First-principles data

Ir<sub>3</sub>Ge<sub>5</sub>Si<sub>2</sub> (I4/mmm); r2SCAN; magnetic moment: 0.00 μB/atom
ThNi (Cmcm); r²SCAN+rVV10; magnetic moment: 0.07 μB/atom
Nb<sub>3</sub>Ru (Pm-3n); r2SCAN; magnetic moment: 0.00 μB/atom
HfSeS (F-43m); r²SCAN+rVV10; magnetic moment: 0.00 μB/atom
SnCl<sub>4</sub> (P2<sub>1</sub>/c); r²SCAN+rVV10; magnetic moment: 0.00 μB/atom
NaB<sub>2</sub>AsO<sub>6</sub> (R-3); r2SCAN; magnetic moment: 0.00 μB/atom
Mg2B3N3Te2 (P321); HSE06+D3; magnetic moment: 0.00 μB/atom
Ba3(BO3)P (P63/mmc); r²SCAN+rVV10; magnetic moment: 0.00 μB/atom